First-principles data

Compound & Symmetry & Case & Method & Electron affinity (EA) [eV] \\
\hline
Al3PAs2 & Imm2 & (010) surface, 11.9 Å film & r²SCAN & 4.25 \\
MnY2AsO8 & I-4m2, #119 & (100) facet, film 3.5 angstroms in thickness & r²SCAN & 4.62 \\
CdCsAs & P4/nmm, #129 & (100) facet, film 13.8 angstroms in thickness & r²SCAN+rVV10 & 2.24 \\
HfZrSnS6 & R3 & sheet, 3 layers & optB88-vdW & 6.14 \\
CdSnZnO3 & P21/m & (010) surface, 8.8 Å film & DFT-LDA & 4.50 \\
PbLi2O3 & - & (010) thin film, roughly 14 Å in thickness, outermost Pb sites occupied by Zr & r²SCAN & 4.76 \\
GaCd2AgO4 & I-42m, #121 & (100) facet, film 10.2 angstroms in thickness & HSE & 5.95 \\
Be2Nd2SiO7 & P-421m & (100) surface, 3.7 Å film & HSE & 1.61 \\
InRbPo & Cmcm, #63 & (001) facet, film 8.3 angstroms in thickness & GGA-PBEsol & 2.96 \\
Sn4AuRb3 & Pmmn, #59 & (100) facet, film 14.1 angstroms in thickness & r²SCAN & 2.52 \\
AgNCO & P21/m, #11 & 2D form, 1 monolayer & HSE06+D3 & 3.39 \\
H2Cd2O3 & - & neutral O monovacancy (V_{O}) (6-fold site) in a sheet, 28-atom supercell & GGA-PBEsol & 1.72 \\
NiFr2Cl6 & Fm-3m, #225 & (110) facet, film 10.9 angstroms in thickness & r²SCAN & 6.09 \\
RbO3 & P21/c, #14 & (001) facet, film 3.7 angstroms in thickness & HSE & 4.01 \\
ZrTeS4 & C2/m, #12 & 2D form, 5-layer stack & r²SCAN+D3(BJ) & 4.85 \\
AgBSe2 & P-1, #2 & 2D form, 1 monolayer & r²SCAN+rVV10 & 3.93 \\